Relaxed structures from a DFT study of B substituting for Si at the coincidence interface of Pnma NiSi(010) with two sheets of graphene

They can include metastable forms and reference structures, such as a clean host or a free molecule. Learned potentials proposed many of the starting structures, and made any amorphous part.

A periodic cell (BNi48Si47), relaxed in r2SCAN+rVV10:
96
Lattice="10.1996 0 0 0 10.0119 0 0 0 11.1134" pbc="T T T"
B 1.142 0.818 0.341
Si 6.222 0.82 0.44
Si 6.221 4.153 0.449
Si 6.221 7.498 0.449
Si 1.115 4.11 0.484
Si 1.115 7.541 0.484
Ni 2.677 2.405 1.017
Ni 7.833 2.484 1.02
Ni 2.706 5.826 1.031
Ni 7.826 5.825 1.033
Ni 2.678 9.245 1.018
Ni 7.833 9.166 1.019
Ni 0.221 2.294 1.642
Ni 0.221 9.356 1.642
Ni 5.266 2.484 1.713
Ni 0.171 5.825 1.714
Ni 5.261 5.826 1.712
Ni 5.266 9.167 1.714
Si 3.678 0.82 2.317
Si 8.738 0.82 2.317
Si 3.653 4.128 2.266
Si 8.812 4.126 2.27
Si 3.653 7.524 2.267
Si 8.812 7.526 2.271
Si 1.848 2.465 3.214
Si 6.952 2.494 3.218
Si 1.846 5.825 3.22
Si 6.953 5.825 3.213
Si 1.847 9.186 3.215
Si 6.953 9.157 3.219
Ni 0.252 0.82 3.822
Ni 5.356 0.819 3.816
Ni 0.258 4.138 3.803
Ni 5.342 4.152 3.797
Ni 0.258 7.513 3.802
Ni 5.342 7.499 3.798
Ni 2.809 0.82 4.511
Ni 7.896 0.82 4.499
Ni 2.796 4.151 4.479
Ni 7.907 4.16 4.482
Ni 2.796 7.5 4.479
Ni 7.907 7.49 4.482
Si 4.398 2.491 5.083
Si 9.497 2.489 5.082
Si 4.397 5.826 5.064
Si 9.507 5.826 5.067
Si 4.398 9.16 5.083
Si 9.497 9.162 5.081
Si 1.118 0.819 6.011
Si 6.218 0.819 6.016
Si 1.127 4.153 6.005
Si 6.222 4.157 5.995
Si 1.126 7.498 6.005
Si 6.223 7.494 5.996
Ni 2.719 2.484 6.601
Ni 7.819 2.49 6.593
Ni 2.721 5.825 6.585
Ni 7.822 5.824 6.586
Ni 2.719 9.167 6.601
Ni 7.819 9.162 6.593
Ni 0.171 2.492 7.275
Ni 5.266 2.492 7.278
Ni 0.171 5.825 7.269
Ni 5.271 5.826 7.269
Ni 0.171 9.158 7.274
Ni 5.267 9.158 7.278
Si 3.653 0.82 7.888
Si 8.784 0.82 7.863
Si 3.667 4.159 7.862
Si 8.772 4.158 7.862
Si 3.667 7.493 7.862
Si 8.771 7.493 7.861
Si 1.842 2.493 8.8
Si 6.949 2.487 8.789
Si 1.848 5.826 8.787
Si 6.948 5.825 8.792
Si 1.841 9.158 8.799
Si 6.95 9.164 8.789
Ni 0.269 0.82 9.381
Ni 5.341 0.82 9.366
Ni 0.248 4.161 9.378
Ni 5.346 4.152 9.374
Ni 0.248 7.491 9.378
Ni 5.346 7.499 9.374
Ni 7.912 0.82 10.05
Ni 2.709 0.819 10.11
Ni 2.79 4.156 10.06
Ni 7.908 4.151 10.055
Ni 2.79 7.496 10.06
Ni 7.908 7.5 10.055
Si 4.372 2.471 10.638
Si 9.544 2.451 10.639
Si 4.39 5.826 10.637
Si 9.507 5.826 10.644
Si 4.373 9.18 10.638
Si 9.544 9.201 10.639

A periodic cell (BC84Ni65Si64), relaxed in r2SCAN+rVV10 with the first 58 atoms held:
214
Lattice="5.0979 5.5565 0 -10.1958 11.1131 0 0.3987 -1.5391 21.9629" pbc="T T T"
C 0.135 -0.316 16.065
C -0.919 0.656 16.063
C 1.834 1.535 16.065
C -0.594 2.065 16.065
C 0.781 2.507 16.068
C -3.021 2.595 16.069
C -1.647 3.036 16.068
C 3.533 3.387 16.069
C 1.106 3.917 16.067
C -1.322 4.446 16.077
C 2.48 4.359 16.07
C 0.053 4.889 16.073
C -3.749 4.976 16.093
C -2.375 5.417 16.093
C 2.805 5.77 16.07
C -4.802 5.947 16.101
C 0.378 6.3 16.075
C 1.752 6.742 16.068
C -2.049 6.828 16.102
C -0.675 7.27 16.094
C -4.477 7.357 16.11
C -3.103 7.799 16.105
C -6.905 7.886 16.104
C -5.531 8.328 16.111
C -0.35 8.68 16.095
C -7.959 8.858 16.09
C 1.024 9.122 16.084
C -2.778 9.209 16.11
C -5.206 9.739 16.106
C -1.403 9.651 16.106
C -3.831 10.181 16.111
C -7.634 10.268 16.077
C -6.26 10.71 16.086
C -1.078 11.061 16.106
C -8.687 11.239 16.065
C -3.506 11.59 16.111
C -2.132 12.033 16.112
C -5.935 12.12 16.08
C -4.56 12.562 16.097
C -6.988 13.09 16.068
C -4.235 13.972 16.084
C -5.289 14.943 16.072
Si -0.189 -0.457 19.531
Si -2.741 3.088 19.543
Si 2.358 3.109 19.535
Si -5.304 5.098 19.546
Si -0.199 5.089 19.543
Si -2.754 8.647 19.548
Si -7.851 8.66 19.534
Si -5.306 10.656 19.54
Ni 0.627 1.664 19.604
Ni -1.927 6.532 19.612
Ni 3.173 6.527 19.611
Ni -4.482 7.213 19.619
Ni 0.625 7.204 19.621
Ni -7.029 12.102 19.615
Ni -1.935 12.096 19.614
Ni -4.481 12.772 19.607
Si -3.163 4.698 0.849
Si -5.722 6.569 0.835
Si -8.275 10.275 0.846
Si -3.169 10.257 0.838
Si -5.727 12.132 0.839
Si -0.616 1.013 0.851
Ni -2.301 2.51 0.883
Ni 0.248 3.204 0.878
Si 1.928 4.712 0.852
Si -0.622 6.553 0.855
Ni -7.404 8.077 0.871
Ni -2.3 8.062 0.873
Ni 0.252 8.748 0.878
Ni -4.852 8.758 0.878
Ni -7.405 13.632 0.881
Ni -4.854 14.324 0.87
Si 1.188 1.94 2.538
Si -1.346 3.781 2.537
Ni -4.764 5.29 2.505
Ni 0.335 5.286 2.532
Ni -2.219 5.961 2.539
Ni 2.89 5.975 2.532
Si -3.896 7.466 2.506
Si 1.201 7.47 2.529
Si -1.354 9.341 2.517
Si -6.46 9.368 2.509
Ni -9.866 10.867 2.53
Ni -4.762 10.865 2.506
Ni -7.321 11.545 2.524
Ni -2.216 11.535 2.505
Si -3.904 13.043 2.507
Si -6.454 14.911 2.523
Ni -7.408 8.083 4.15
Ni -4.846 8.767 4.127
Si -0.615 1.007 4.215
Ni -2.296 2.513 4.192
Ni 0.245 3.193 4.215
Si -3.197 4.7 4.205
Si 1.942 4.704 4.201
Si -0.63 6.549 4.186
Si -5.725 6.572 4.159
Ni -2.317 8.072 4.176
Ni 0.238 8.742 4.177
Si -8.284 10.285 4.194
Si -3.157 10.272 4.175
Si -5.718 12.145 4.162
Ni -7.405 13.643 4.191
Ni -4.858 14.325 4.162
Ni 0.335 5.25 5.822
Ni -2.246 5.977 5.824
Si 1.23 7.447 5.816
Si -3.962 7.5 5.85
Si -6.419 9.384 5.768
Si -1.35 9.358 5.812
Ni -4.753 10.864 5.81
Ni -7.301 11.566 5.831
Ni -2.208 11.551 5.838
Si -3.926 13.053 5.835
Si 1.206 1.953 5.909
Si -1.384 3.782 5.902
Si 3.78 3.764 5.89
Ni -4.787 5.351 5.857
Ni 2.893 5.968 5.883
Ni -9.871 10.868 5.881
B -5.799 6.8 7.171
Ni -7.382 8.099 7.291
Si -0.611 6.572 7.427
Ni -2.349 8.086 7.405
Ni 0.275 8.69 7.374
Si 1.902 4.688 7.546
Si -8.228 10.234 7.486
Si -3.287 10.213 7.492
Si -5.692 12.099 7.521
Ni -4.813 14.296 7.531
Si -0.656 1.043 7.569
Ni 2.827 2.517 7.558
Ni -2.333 2.613 7.627
Ni 0.236 3.182 7.59
Si -3.285 4.806 7.596
Ni -4.907 8.625 7.587
Ni -1.054 10.551 7.924
Ni 0.413 -0.263 9.022
Ni 0.344 5.35 9.036
Ni 2.825 6.047 9.041
Ni -2.133 6.193 9.049
Si -4.207 6.858 8.982
Si -1.415 4.016 9.134
Ni -4.694 10.836 9.137
Ni -7.259 11.426 9.092
Si 1.248 1.816 9.164
Si 3.695 4.015 9.162
Ni -6.389 7.094 9.223
Si 1.064 7.494 9.207
Si -6.465 9.344 9.218
Si -3.543 12.904 9.174
Si -1.159 8.507 9.402
Ni -5.67 13.164 9.59
Si -2.406 10.686 9.775
C 0.082 -0.385 12.675
C 0.406 1.025 12.677
C 1.781 1.467 12.681
C -0.647 1.996 12.678
C 2.105 2.877 12.675
C 3.479 3.321 12.673
C -0.323 3.406 12.687
C 1.052 3.849 12.679
C -2.75 3.935 12.716
C -1.375 4.378 12.707
C 3.804 4.73 12.675
C -3.802 4.907 12.741
C 1.376 5.258 12.684
C 2.752 5.701 12.676
C -1.051 5.787 12.723
C 0.324 6.229 12.71
C -2.103 6.758 12.749
C 3.076 7.111 12.682
C 0.648 7.639 12.726
C 2.023 8.082 12.706
C -6.633 9.227 12.737
C -5.257 9.669 12.75
C -9.06 9.757 12.691
C -7.686 10.199 12.706
C -4.933 11.079 12.741
C -7.363 11.608 12.691
C -5.987 12.049 12.697
C -3.234 12.932 12.75
C -5.662 13.461 12.676
C -4.285 13.904 12.704
C -3.478 6.316 12.753
C -5.904 6.846 12.776
C -4.53 7.288 12.768
C -6.957 7.817 12.76
C -1.779 8.168 12.774
C -0.404 8.611 12.759
C -4.205 8.697 12.771
C -2.832 9.138 12.791
C -0.079 10.021 12.763
C -2.507 10.55 12.79
C -1.129 10.993 12.786
C -3.561 11.523 12.773
Si 1.61 0.402 21.148
Si -0.931 2.232 21.148
Si -3.483 5.945 21.146
Si -6.04 7.803 21.147
Si -0.934 7.793 21.149
Si -3.489 11.51 21.145
Si -6.034 13.358 21.15
Ni -4.37 3.762 21.158
Ni 0.727 3.763 21.159
Ni -1.82 4.418 21.159
Ni 3.283 4.426 21.16
Si 1.617 5.942 21.151
Ni -9.472 9.331 21.155
Ni -4.378 9.326 21.157
Ni -6.925 9.987 21.152
Ni -1.826 9.981 21.152

A periodic cell (C84Ni65Si65), relaxed in r2SCAN+rVV10 with the first 58 atoms held:
214
Lattice="5.0979 5.5565 0 -10.1958 11.1131 0 0.3987 -1.5391 21.9629" pbc="T T T"
C 0.135 -0.316 16.065
C -0.919 0.656 16.063
C 1.834 1.535 16.065
C -0.594 2.065 16.065
C 0.781 2.507 16.068
C -3.021 2.595 16.069
C -1.647 3.036 16.068
C 3.533 3.387 16.069
C 1.106 3.917 16.067
C -1.322 4.446 16.077
C 2.48 4.359 16.07
C 0.053 4.889 16.073
C -3.749 4.976 16.093
C -2.375 5.417 16.093
C 2.805 5.77 16.07
C -4.802 5.947 16.101
C 0.378 6.3 16.075
C 1.752 6.742 16.068
C -2.049 6.828 16.102
C -0.675 7.27 16.094
C -4.477 7.357 16.11
C -3.103 7.799 16.105
C -6.905 7.886 16.104
C -5.531 8.328 16.111
C -0.35 8.68 16.095
C -7.959 8.858 16.09
C 1.024 9.122 16.084
C -2.778 9.209 16.11
C -5.206 9.739 16.106
C -1.403 9.651 16.106
C -3.831 10.181 16.111
C -7.634 10.268 16.077
C -6.26 10.71 16.086
C -1.078 11.061 16.106
C -8.687 11.239 16.065
C -3.506 11.59 16.111
C -2.132 12.033 16.112
C -5.935 12.12 16.08
C -4.56 12.562 16.097
C -6.988 13.09 16.068
C -4.235 13.972 16.084
C -5.289 14.943 16.072
Si -0.189 -0.457 19.531
Si -2.741 3.088 19.543
Si 2.358 3.109 19.535
Si -5.304 5.098 19.546
Si -0.199 5.089 19.543
Si -2.754 8.647 19.548
Si -7.851 8.66 19.534
Si -5.306 10.656 19.54
Ni 0.627 1.664 19.604
Ni -1.927 6.532 19.612
Ni 3.173 6.527 19.611
Ni -4.482 7.213 19.619
Ni 0.625 7.204 19.621
Ni -7.029 12.102 19.615
Ni -1.935 12.096 19.614
Ni -4.481 12.772 19.607
Si -0.615 1.014 0.848
Si -3.163 4.696 0.844
Si 1.931 4.713 0.848
Si -5.724 6.567 0.835
Si -0.615 6.557 0.848
Si -8.277 10.276 0.843
Si -3.171 10.259 0.838
Si -5.729 12.135 0.835
Ni -2.3 2.51 0.877
Ni 0.25 3.206 0.873
Ni -7.406 8.076 0.87
Ni -2.298 8.064 0.869
Ni 0.254 8.75 0.872
Ni -4.853 8.758 0.876
Ni -7.406 13.634 0.878
Ni -4.856 14.325 0.866
Si 1.188 1.944 2.535
Si -1.339 3.781 2.528
Ni -4.759 5.292 2.512
Ni 0.34 5.287 2.524
Ni -2.212 5.961 2.52
Ni 2.893 5.977 2.528
Si -3.901 7.462 2.498
Si 1.206 7.473 2.525
Si -6.469 9.371 2.504
Si -1.345 9.35 2.503
Ni -9.866 10.869 2.527
Ni -4.77 10.866 2.501
Ni -7.324 11.548 2.52
Ni -2.219 11.538 2.504
Si -3.909 13.047 2.506
Si -6.455 14.914 2.521
Ni -7.415 8.091 4.149
Ni -2.302 8.064 4.137
Ni -4.86 8.762 4.12
Si -3.171 10.247 4.146
Si -0.613 1.01 4.211
Ni -2.289 2.513 4.187
Ni 0.247 3.198 4.211
Si -3.164 4.693 4.187
Si 1.941 4.712 4.202
Si -0.619 6.544 4.178
Si -5.73 6.574 4.162
Ni 0.249 8.742 4.177
Si -8.285 10.291 4.193
Si -5.723 12.156 4.155
Ni -7.408 13.651 4.19
Ni -4.861 14.334 4.161
Ni -4.757 5.287 5.812
Ni 0.334 5.253 5.827
Ni -2.226 5.977 5.828
Si 1.24 7.444 5.811
Si -3.873 7.54 5.812
Si -1.352 9.328 5.814
Si -6.441 9.399 5.784
Ni -4.771 10.877 5.794
Ni -2.267 11.531 5.783
Ni -7.308 11.583 5.827
Si -3.941 13.074 5.848
Si 1.201 1.965 5.911
Si -1.383 3.78 5.908
Si 3.779 3.767 5.894
Ni 2.896 5.968 5.887
Ni -9.876 10.877 5.874
Si -5.759 6.75 7.212
Si -0.614 6.574 7.448
Ni -2.346 8.107 7.445
Ni -7.443 8.176 7.368
Ni 0.313 8.677 7.371
Si -8.258 10.295 7.506
Si -3.294 10.29 7.491
Si -5.707 12.104 7.526
Ni -4.828 14.315 7.548
Si -0.65 1.044 7.576
Ni 2.822 2.525 7.566
Ni -2.321 2.615 7.632
Ni 0.232 3.186 7.599
Si 1.896 4.697 7.554
Si -3.305 4.846 7.633
Ni -4.877 8.745 7.559
Ni -1.127 10.361 8.044
Ni 2.83 6.049 9.05
Ni 0.4 -0.242 9.063
Si -1.429 4.032 9.136
Ni 0.343 5.347 9.054
Ni -2.143 6.21 9.086
Ni -7.265 11.435 9.129
Si 1.247 1.835 9.187
Si 3.686 4.018 9.175
Si -4.126 7.121 9.204
Si 1.082 7.49 9.208
Ni -4.717 10.854 9.152
Si -3.548 12.893 9.212
Si -6.455 9.347 9.256
Ni -6.387 7.081 9.366
Si -1.144 8.445 9.469
Ni -5.678 13.171 9.602
Si -2.473 10.661 9.844
C 0.123 -0.367 12.684
C 0.447 1.042 12.686
C 1.822 1.484 12.692
C -1.981 1.572 12.69
C -0.606 2.014 12.686
C 2.146 2.895 12.686
C 3.52 3.338 12.684
C -0.282 3.424 12.696
C 1.093 3.866 12.688
C -2.709 3.953 12.73
C -1.334 4.395 12.72
C 3.846 4.747 12.684
C 1.417 5.276 12.693
C 2.793 5.718 12.684
C -1.01 5.804 12.739
C 0.365 6.247 12.723
C 0.689 7.657 12.741
C 2.064 8.1 12.717
C -9.019 9.774 12.704
C -7.644 10.216 12.721
C -7.322 11.626 12.705
C -5.946 12.067 12.714
C -5.621 13.479 12.691
C -4.244 13.921 12.721
C -3.761 4.924 12.762
C -3.437 6.333 12.78
C -2.062 6.775 12.773
C -5.863 6.864 12.802
C -4.489 7.305 12.799
C -6.915 7.835 12.782
C -1.739 8.185 12.8
C -0.363 8.628 12.78
C -4.164 8.714 12.801
C -6.591 9.245 12.758
C -2.791 9.155 12.82
C -5.216 9.687 12.774
C -0.038 10.039 12.785
C -2.466 10.567 12.816
C -1.088 11.011 12.812
C -4.892 11.097 12.764
C -3.52 11.541 12.799
C -3.193 12.95 12.771
Si 1.61 0.402 21.146
Si -0.93 2.234 21.145
Si -3.484 5.945 21.146
Si 1.618 5.941 21.147
Si -6.04 7.803 21.146
Si -0.934 7.796 21.145
Ni -6.925 9.988 21.15
Si -3.49 11.51 21.143
Si -6.034 13.36 21.147
Ni -4.37 3.763 21.154
Ni 0.729 3.763 21.155
Ni -1.82 4.42 21.16
Ni 3.284 4.427 21.158
Ni -9.471 9.33 21.153
Ni -4.378 9.326 21.157
Ni -1.827 9.982 21.151

A periodic cell (BC84Ni65Si64), relaxed in r2SCAN+rVV10 with the first 58 atoms held:
214
Lattice="5.0979 5.5565 0 -10.1958 11.1131 0 0.3987 -1.5391 21.9629" pbc="T T T"
C 0.135 -0.316 16.065
C -0.919 0.656 16.063
C 1.834 1.535 16.065
C -0.594 2.065 16.065
C 0.781 2.507 16.068
C -3.021 2.595 16.069
C -1.647 3.036 16.068
C 3.533 3.387 16.069
C 1.106 3.917 16.067
C -1.322 4.446 16.077
C 2.48 4.359 16.07
C 0.053 4.889 16.073
C -3.749 4.976 16.093
C -2.375 5.417 16.093
C 2.805 5.77 16.07
C -4.802 5.947 16.101
C 0.378 6.3 16.075
C 1.752 6.742 16.068
C -2.049 6.828 16.102
C -0.675 7.27 16.094
C -4.477 7.357 16.11
C -3.103 7.799 16.105
C -6.905 7.886 16.104
C -5.531 8.328 16.111
C -0.35 8.68 16.095
C -7.959 8.858 16.09
C 1.024 9.122 16.084
C -2.778 9.209 16.11
C -5.206 9.739 16.106
C -1.403 9.651 16.106
C -3.831 10.181 16.111
C -7.634 10.268 16.077
C -6.26 10.71 16.086
C -1.078 11.061 16.106
C -8.687 11.239 16.065
C -3.506 11.59 16.111
C -2.132 12.033 16.112
C -5.935 12.12 16.08
C -4.56 12.562 16.097
C -6.988 13.09 16.068
C -4.235 13.972 16.084
C -5.289 14.943 16.072
Si -0.189 -0.457 19.531
Si -2.741 3.088 19.543
Si 2.358 3.109 19.535
Si -5.304 5.098 19.546
Si -0.199 5.089 19.543
Si -2.754 8.647 19.548
Si -7.851 8.66 19.534
Si -5.306 10.656 19.54
Ni 0.627 1.664 19.604
Ni -1.927 6.532 19.612
Ni 3.173 6.527 19.611
Ni -4.482 7.213 19.619
Ni 0.625 7.204 19.621
Ni -7.029 12.102 19.615
Ni -1.935 12.096 19.614
Ni -4.481 12.772 19.607
Si -3.166 4.693 0.85
Si -5.725 6.56 0.842
Si -3.173 10.251 0.839
Si -5.729 12.134 0.839
Si -0.615 1.011 0.859
Ni -2.3 2.507 0.886
Ni 0.248 3.206 0.888
Si 1.926 4.718 0.858
Si -0.616 6.55 0.856
Ni -7.406 8.074 0.879
Ni -2.301 8.058 0.873
Ni 0.251 8.745 0.879
Ni -4.855 8.752 0.872
Si -8.278 10.277 0.853
Ni -7.406 13.638 0.886
Ni -4.855 14.324 0.878
Si 1.19 1.945 2.549
Si -1.345 3.778 2.544
Ni -4.767 5.279 2.516
Ni 0.334 5.29 2.547
Ni -2.215 5.959 2.527
Ni 2.888 5.981 2.543
Si -3.907 7.457 2.506
Si 1.199 7.474 2.536
Si -1.355 9.332 2.519
Si -6.458 9.367 2.509
Ni -9.864 10.872 2.545
Ni -4.77 10.859 2.505
Ni -7.319 11.55 2.525
Ni -2.224 11.524 2.511
Si -3.909 13.04 2.515
Si -6.454 14.919 2.53
Ni -7.406 8.084 4.144
Si -3.189 10.23 4.149
Si -0.619 1.019 4.223
Ni -2.303 2.516 4.209
Ni 0.248 3.204 4.232
Si -3.174 4.69 4.192
Si 1.933 4.721 4.219
Si -0.629 6.547 4.208
Si -5.73 6.554 4.166
Ni -2.323 8.047 4.162
Ni -4.866 8.739 4.155
Ni 0.238 8.737 4.184
Si -8.263 10.289 4.202
Si -5.714 12.143 4.174
Ni -7.401 13.65 4.194
Ni -4.851 14.333 4.17
Ni -4.791 5.261 5.823
Si -3.942 7.461 5.849
Si -1.392 9.31 5.84
Si -6.428 9.381 5.801
Ni -4.764 10.871 5.832
Ni -2.256 11.51 5.766
Si -3.894 13.068 5.837
Si 1.231 1.964 5.918
Si -1.368 3.778 5.918
Si 3.766 3.793 5.873
Ni 0.333 5.28 5.869
Ni -2.247 5.958 5.851
Ni 2.873 5.987 5.894
Si 1.212 7.496 5.873
Ni -9.859 10.883 5.861
Ni -7.284 11.575 5.852
Si -5.893 6.48 7.416
Ni -7.404 8.151 7.388
Si -0.63 6.587 7.479
Ni -2.379 8.043 7.484
Ni 0.216 8.77 7.465
Si -3.2 10.209 7.457
Si -8.222 10.297 7.527
Si -5.644 12.163 7.54
Ni -4.809 14.358 7.465
Si -0.658 1.026 7.553
Ni -2.335 2.583 7.619
Ni 2.853 2.565 7.598
Ni 0.248 3.169 7.6
Si 1.945 4.663 7.59
Si -3.251 4.805 7.631
Ni -4.886 8.687 7.553
B 3.781 4.058 8.776
Ni 0.301 -0.367 9.017
Ni -5.1 5.185 9.041
Ni 0.355 5.312 9.028
Si 1.197 1.748 9.13
Si -1.403 3.976 9.143
Ni 2.924 5.913 9.067
Ni -2.124 6.172 9.145
Ni -4.596 10.958 9.125
Ni -7.219 11.543 9.087
Si -4.055 7.241 9.153
Si 1.136 7.41 9.203
Si -6.403 9.496 9.213
Si -3.55 13.068 9.269
Si -1.083 8.52 9.421
Ni -6.336 7.303 9.509
Ni -5.71 13.471 9.515
Si -2.262 10.798 9.607
C 0.119 -0.344 12.648
C 2.141 2.918 12.643
C 3.516 3.361 12.635
C 3.841 4.77 12.638
C 2.788 5.741 12.645
C 0.442 1.065 12.653
C 1.817 1.508 12.656
C -1.985 1.595 12.663
C -0.61 2.037 12.658
C -0.286 3.447 12.671
C 1.088 3.889 12.654
C -2.714 3.976 12.712
C -1.339 4.418 12.7
C -3.766 4.947 12.741
C 1.412 5.299 12.661
C -1.014 5.827 12.718
C 0.36 6.27 12.7
C -2.067 6.798 12.747
C 0.685 7.68 12.72
C -6.921 7.859 12.748
C 2.06 8.123 12.697
C -6.596 9.269 12.729
C -5.221 9.71 12.742
C -9.024 9.797 12.672
C -7.649 10.24 12.693
C -4.897 11.12 12.725
C -7.326 11.649 12.673
C -5.951 12.09 12.68
C -3.199 12.973 12.736
C -5.626 13.502 12.651
C -4.249 13.945 12.686
C -3.441 6.357 12.755
C -5.868 6.886 12.768
C -4.493 7.328 12.767
C -1.743 8.209 12.764
C -4.169 8.738 12.764
C -0.367 8.651 12.754
C -2.795 9.18 12.775
C -0.043 10.061 12.759
C -2.471 10.591 12.774
C -1.094 11.033 12.778
C -3.524 11.564 12.755
Si -3.484 5.941 21.144
Si -6.043 7.802 21.149
Si -0.934 7.792 21.149
Si -3.489 11.512 21.148
Si 1.608 0.406 21.152
Si -0.929 2.228 21.151
Ni -4.371 3.76 21.156
Ni 0.729 3.762 21.157
Ni -1.82 4.416 21.163
Ni 3.284 4.427 21.162
Si 1.618 5.942 21.152
Ni -9.471 9.332 21.158
Ni -4.38 9.327 21.156
Ni -6.928 9.987 21.157
Ni -1.828 9.98 21.158
Si -6.034 13.359 21.152

A periodic cell (BC84Ni65Si64), relaxed in r2SCAN+rVV10 with the first 58 atoms held:
214
Lattice="5.0979 5.5565 0 -10.1958 11.1131 0 0.3987 -1.5391 21.9629" pbc="T T T"
C 0.135 -0.316 16.065
C -0.919 0.656 16.063
C 1.834 1.535 16.065
C -0.594 2.065 16.065
C 0.781 2.507 16.068
C -3.021 2.595 16.069
C -1.647 3.036 16.068
C 3.533 3.387 16.069
C 1.106 3.917 16.067
C -1.322 4.446 16.077
C 2.48 4.359 16.07
C 0.053 4.889 16.073
C -3.749 4.976 16.093
C -2.375 5.417 16.093
C 2.805 5.77 16.07
C -4.802 5.947 16.101
C 0.378 6.3 16.075
C 1.752 6.742 16.068
C -2.049 6.828 16.102
C -0.675 7.27 16.094
C -4.477 7.357 16.11
C -3.103 7.799 16.105
C -6.905 7.886 16.104
C -5.531 8.328 16.111
C -0.35 8.68 16.095
C -7.959 8.858 16.09
C 1.024 9.122 16.084
C -2.778 9.209 16.11
C -5.206 9.739 16.106
C -1.403 9.651 16.106
C -3.831 10.181 16.111
C -7.634 10.268 16.077
C -6.26 10.71 16.086
C -1.078 11.061 16.106
C -8.687 11.239 16.065
C -3.506 11.59 16.111
C -2.132 12.033 16.112
C -5.935 12.12 16.08
C -4.56 12.562 16.097
C -6.988 13.09 16.068
C -4.235 13.972 16.084
C -5.289 14.943 16.072
Si -0.189 -0.457 19.531
Si -2.741 3.088 19.543
Si 2.358 3.109 19.535
Si -5.304 5.098 19.546
Si -0.199 5.089 19.543
Si -2.754 8.647 19.548
Si -7.851 8.66 19.534
Si -5.306 10.656 19.54
Ni 0.627 1.664 19.604
Ni -1.927 6.532 19.612
Ni 3.173 6.527 19.611
Ni -4.482 7.213 19.619
Ni 0.625 7.204 19.621
Ni -7.029 12.102 19.615
Ni -1.935 12.096 19.614
Ni -4.481 12.772 19.607
Si -3.172 4.697 0.848
Si -5.724 6.559 0.841
Si -8.273 10.274 0.85
Si -3.171 10.251 0.839
Si -5.725 12.137 0.836
Si -0.619 1.013 0.855
Ni -2.304 2.509 0.886
Ni 0.247 3.206 0.886
Si 1.926 4.717 0.858
Si -0.622 6.552 0.854
Ni -7.402 8.074 0.878
Ni -2.305 8.059 0.87
Ni 0.247 8.747 0.876
Ni -4.855 8.753 0.868
Ni -7.404 13.638 0.88
Ni -4.852 14.324 0.876
Si 1.198 1.937 2.537
Si -1.358 3.782 2.538
Ni -4.773 5.282 2.518
Ni 0.328 5.291 2.541
Ni -2.222 5.962 2.526
Ni 2.883 5.981 2.542
Si -3.909 7.462 2.506
Si 1.19 7.473 2.53
Si -1.36 9.331 2.519
Si -6.452 9.363 2.511
Ni -9.86 10.867 2.53
Ni -4.767 10.86 2.501
Ni -7.311 11.548 2.52
Ni -2.223 11.524 2.513
Si -3.906 13.042 2.515
Si -6.45 14.916 2.526
Si -0.616 1.021 4.201
Ni -2.316 2.514 4.201
Ni 0.245 3.205 4.199
Si -3.183 4.696 4.191
Si 1.935 4.709 4.204
Si -5.729 6.559 4.169
Si -0.643 6.551 4.2
Ni -2.33 8.049 4.174
Ni -7.405 8.085 4.15
Ni -4.859 8.742 4.161
Ni 0.229 8.738 4.179
Si -3.191 10.24 4.156
Si -8.263 10.286 4.189
Si -5.702 12.139 4.176
Ni -7.391 13.648 4.189
Ni -4.848 14.329 4.171
Ni -4.796 5.259 5.821
Ni 0.316 5.289 5.846
Si -1.379 9.295 5.838
Si -6.421 9.395 5.791
Ni -9.855 10.875 5.845
Ni -4.75 10.875 5.846
Ni -2.249 11.505 5.782
Ni -7.285 11.581 5.835
Si 1.227 1.958 5.88
Si -1.365 3.784 5.875
Si 3.774 3.796 5.883
Ni -2.254 5.956 5.865
Ni 2.874 5.99 5.851
Si -3.929 7.482 5.875
Si 1.163 7.485 5.88
Si -3.893 13.071 5.855
Si -5.833 6.547 7.388
Ni -7.396 8.165 7.364
Si -0.618 1.031 7.523
Ni -2.329 2.522 7.505
Ni 0.267 3.199 7.527
Si 1.911 4.745 7.543
Ni -2.349 8.029 7.536
Si -3.168 10.219 7.518
Si -8.229 10.303 7.507
Si -5.688 12.165 7.517
Ni -4.802 14.35 7.517
Ni 2.826 2.571 7.568
Si -3.249 4.677 7.569
Si -0.669 6.521 7.559
Ni -4.883 8.733 7.567
Ni 0.17 8.72 7.578
B -1.409 9.476 8.556
Ni -5.027 5.201 8.992
Ni 0.412 -0.22 9.054
Si -1.38 3.813 9.148
Ni 0.347 5.278 9.093
Ni -2.24 5.913 9.072
Ni 2.901 6.07 9.057
Ni -4.633 10.956 9.098
Ni -7.266 11.555 9.091
Si 1.185 1.887 9.174
Si 3.704 4.031 9.176
Si -3.966 7.294 9.172
Si 1.132 7.415 9.178
Si -6.439 9.509 9.219
Si -3.459 13.057 9.257
Ni -6.275 7.321 9.473
Ni -5.602 13.222 9.594
Si -2.293 10.865 9.708
C 0.155 -0.333 12.687
C 0.479 1.077 12.689
C 1.854 1.519 12.692
C -1.948 1.606 12.685
C -0.573 2.048 12.688
C 2.178 2.929 12.686
C 3.552 3.373 12.685
C -0.25 3.458 12.693
C 1.125 3.9 12.687
C -2.677 3.987 12.706
C -1.302 4.429 12.704
C 3.877 4.782 12.686
C -3.728 4.959 12.723
C 1.449 5.31 12.686
C -0.977 5.839 12.707
C 2.825 5.753 12.681
C 0.397 6.281 12.698
C -3.404 6.368 12.734
C -2.029 6.81 12.72
C 0.721 7.691 12.7
C 2.097 8.134 12.696
C -1.705 8.22 12.731
C -0.331 8.663 12.72
C -6.559 9.28 12.743
C -5.184 9.722 12.748
C -8.987 9.809 12.703
C -0.006 10.073 12.736
C -7.612 10.251 12.715
C -4.86 11.132 12.74
C -7.289 11.661 12.701
C -5.913 12.102 12.705
C -5.589 13.513 12.688
C -4.212 13.957 12.716
C -5.83 6.898 12.767
C -4.456 7.34 12.755
C -6.883 7.87 12.76
C -4.132 8.75 12.756
C -2.757 9.191 12.758
C -2.433 10.602 12.771
C -1.056 11.045 12.77
C -3.487 11.576 12.767
C -3.161 12.984 12.754
Si -3.485 5.941 21.142
Si -6.042 7.803 21.147
Si -0.935 7.793 21.148
Si -3.488 11.512 21.147
Si -6.033 13.36 21.15
Si 1.609 0.406 21.15
Si -0.931 2.229 21.151
Ni -4.372 3.76 21.153
Ni 0.727 3.762 21.16
Ni -1.821 4.416 21.159
Ni 3.282 4.427 21.162
Si 1.616 5.942 21.151
Ni -9.471 9.332 21.157
Ni -4.378 9.327 21.156
Ni -6.926 9.988 21.157
Ni -1.827 9.98 21.158
